{"compound": "tetragonal strontium palladium indium germanide Sr2Pd4In3Ge", "space_group": "P-4m2, #115", "method": "r2SCAN", "ρλ along the worst axis [×10⁻¹⁶ Ω m²]": 30.1}
{"compound": "tetragonal MgIrSn4 intermetallic", "space_group": "I4/mcm, #140", "method": "r2SCAN", "ρλ along the worst axis [×10⁻¹⁶ Ω m²]": 30.3}
{"compound": "hexagonal lanthanum palladium indium germanide La7Pd5In6Ge3", "space_group": "P-6, #174", "method": "r2SCAN", "ρλ along the worst axis [×10⁻¹⁶ Ω m²]": 84.4}
{"compound": "hexagonal Sc3IrCu2Al3 intermetallic", "space_group": "P-62m, #189", "method": "r2SCAN", "ρλ along the worst axis [×10⁻¹⁶ Ω m²]": 19.2}